At the GGA-PBEsol level, Cs$_2$PtAuO$_6$ (space group Fm$\bar{3}$m) (at 5 GPa) shows a density of states within about 0.2 eV of the Fermi level of 1.101 states/eV per atom.
According to GGA-PBEsol, Al$_2$CuSn (space group P4mm) has a density of states within about 0.2 eV of the Fermi level of 0.327 states/eV per atom.
According to r²SCAN, a sheet of Nb2S3Se has a work function of 6.03 eV.
At the SevenNet-0 (machine-learned potential) level, TiVCu3In3 (space group P4mm) (remark: doubtful: it relaxed to a cell whose proportions differ from the given one's by over 8%; without LO-TO splitting) shows a top optical phonon of 236 cm⁻¹.